Formula; Case; Functional; Remark; O K-edge absorption onset shift relative to the same atom without the defect [eV]; ΔE_centroid (O K-edge XAS, relative to the same atom without the defect) [eV]
amorphous In-Ga-O with In:Ga = 1:2; "O atom (of a hydroxyl; neighbours Ga at 1.96 Å (which has 5 O), In at 2.23 Å (6 O); H at 0.971 Å; 0.97 Å from the defect) at interstitial H (charge +1; as a hydroxyl; nearest metals Ga at 2.5 Å, Ga at 2.7 Å, Ga at 2.7 Å, In at 2.7 Å and Ga at 3.3 Å)"; r2SCAN with a full core hole; "such values missed their lab check; a learned potential made the glass"; 1.40; 0.58